Computed values

Within DFT (PBE), potassium tantalum niobium oxide (K2TaNbO6) (P4mm) (+1.5% strain applied along the [100] axis) (remark: doubtful) is found to have an electron effective mass of 0.42 mₑ.
Cs2NaAlCl6 (Fm-3m) (-2% biaxial strain in the (001) plane) was studied in DFT (PBEsol), where its electron effective mass equals 0.43 mₑ.
layered perovskite La2Li2O10Ti3 (biaxially strained by -0.75% in the (110) plane) was studied in DFT (PBEsol), where its electron effective mass equals 0.58 mₑ.
Li3PO4 (Pnma) was studied in DFT-LDA, where its electron effective mass equals 0.63 mₑ.
TiO2 (P6222) (+1% biaxial strain in the (10-10) plane) was studied in GLLB-SC, where its electron effective mass equals 1.43 mₑ. Experimentally, unstrained TiO2 (anatase, I41/amd) has an electron mass of 1 m_e (approximate).
Within DFT-LDA, h-BN (P63/mmc) (biaxially strained by +1% in the (0001) plane) is found to have an electron effective mass of 0.50 mₑ.
Within r2SCAN meta-GGA, lanthanum lutetium yttrium oxide (LaLuY2O6) (Pm) is found to have an electron effective mass of 1.19 mₑ.
Within DFT-LDA, cadmium tin oxide (CdSnO2) (P4/nmm) (1 GPa) is found to have an electron effective mass of 0.57 mₑ.
cesium lithium gallium chloride (Cs2LiGaCl6) (R-3m) (lattice parameters set to Cs2LiScCl6 values) was studied in DFT (PBE), where its electron effective mass equals 0.75 mₑ.
indium iodide (InI) (Pm-3m) was studied in r2SCAN meta-GGA, where its electron effective mass equals 0.29 mₑ.
KAu3S2 (C2/m) (-2.25% biaxial strain in the (001) plane) was studied in PBE+D3, where its electron effective mass equals 0.39 mₑ.
Within DFT (PBE), GeSi2 (Cm) (-0.75% strain applied along the [001] axis) (remark: doubtful) is found to have an electron effective mass of 0.29 mₑ.
zinc tin oxide (ZnSnO3) (R-3) (lattice parameters set to ZnGeO3 values) was studied in DFT (PBE), where its electron effective mass equals 0.24 mₑ.
Ca2LaRuO6 (R-3) was studied in AM05 (remark: doubtful: the gap is so narrow that the bands may be inverted), where its electron effective mass equals 0.80 mₑ.
LaYAl2O6 (P4/mmm) was studied in optB88-vdW, where its electron effective mass equals 0.55 mₑ.
Within rSCAN, cesium thallium chloride (CsTlCl3) (Fm-3m) (under uniaxial strain of +2% in the [110] direction, other dimensions fixed) (remark: doubtful) is found to have an electron effective mass of 0.32 mₑ.